Simulation summary

| compound | space group | theory | lattice parameter along the a axis [Å] | unit cell dimension b [Å] | c-axis lattice parameter [Å] | calculated density [g/cm^3] | average nearest-neighbor distance [Å] |
|---|---|---|---|---|---|---|---|
| Ti2Al7 | Fmmm | DFT-r2SCAN | 5.041 | 8.983 | 12.63 | 3.306 | 2.596 |